First-principles data

ordered CsBaAs0.5Sb0.5 (P4mm) was studied in r²SCAN+D4, where its calculated band gap equals 1.35 eV.